First-principles data

- MgCdTe2 [P-4m2]: PBEsol on HSE06 bands+SOC (remark: doubtful) electron mobility (directional average, 300 K) 554.6 cm²/(V s), μn (⊥ c, T = 300 K) 562.4 cm²/(V s), electron mobility parallel to c at room temperature 539.1 cm²/(V s), average electron mobility in the strained plane at room temperature 562.4 cm²/(V s), 300 K electron mobility, perpendicular to the plane of strain 539.1 cm²/(V s), one-third of the trace of the hole mobility tensor at room temperature 49.00 cm²/(V s)
- GaB2NP2 [P3m1]: PBEsol on HSE06 bands+SOC electron mobility (directional average, 300 K) 261.1 cm²/(V s), μn (⊥ c, T = 300 K) 242.5 cm²/(V s), electron mobility parallel to c at room temperature 298.3 cm²/(V s), one-third of the trace of the hole mobility tensor at room temperature 208.7 cm²/(V s), basal-plane hole mobility at room temperature 290.4 cm²/(V s), hole mobility parallel to c at room temperature 45.36 cm²/(V s)